## Bi2HfO4S in P21/c
r2SCAN+rVV10 results
ΔEf: -2.1 eV per atom

## RhIrP in F-43m
r²SCAN results
mean atomic volume: 14 Å^3/atom

## RbGaP2 in P2_1
HSE results
calculated energy band gap: 2.4 eV

## AgIn2AsTe2 in I-4m2
r2SCAN+rVV10 results
r2SCAN Boltzmann-transport lattice thermal conductivity κl along the best-conducting direction at 300 K: 2.31 W/mK

## Sc2WO6 in P4_2/mnm
HSE results
calculated minimum direct energy gap: 3.99 eV
calculated band gap in the presence of spin-orbit coupling: 3.91 eV
crystal density: 5.85 g/cm3
ΔE vs. competing phases: 26 meV atom⁻¹

## Y4Tc6RuRh in P-3m1
r²SCAN results
compression modulus: 174 GPa

## dimolybdenum nitride (Mo2N) in P6_3/mmc
G0W0@r2SCAN results
inelastic lifetime τ of 2 eV electrons in the G0W0 approximation: 7.0 fs
single-shot GW inelastic MFP of excited electrons at 2 eV: 3.5 nm
single-shot GW inelastic MFP of excited electrons at 5 eV: 0.6 nm
G0W0 hole lifetime at 2 eV: 5.9 fs
hole IMFP at 2 eV (G0W0): 1.6 nm

## SnW2O6 in P4_2/mnm
r2SCAN+U results
mean atomic volume: 12 Å^3/atom

## SrNi3Sb3 in Pm-3
r²SCAN results
ΔEf: -0.3 eV per atom

## LiCu2O3 in Cc
r²SCAN results
crystal density: 5.35 g/cm3
ΔE vs. competing phases: 20 meV atom⁻¹
cohesive energy Ec: 4.07 eV per atom

## NaPrSnS3 in P3m1
HSE results
remark: 4f levels left out
calculated minimum direct energy gap: 2.58 eV
calculated band gap in the presence of spin-orbit coupling: 1.97 eV

## LaInSb2 in Pnma, (211) surface
r²SCAN results
surface energy per unit area: 0.6 J/m²

## Cu4Si in P2_13
r²SCAN results
mean atomic volume: 12 Å^3/atom

## Ti4C2N in Cmmm
r²SCAN results
calculated energy band gap: 0.0 eV

## Cd2FeNbO6 in R3
r2SCAN+U, an upper bound results
polar well depth: 4.2 meV atom⁻¹
energy barrier for polarization reversal: 4.2 meV atom⁻¹

## Pb2GaSbO6 in R3
r²SCAN results
ΔEf: -1.6 eV per atom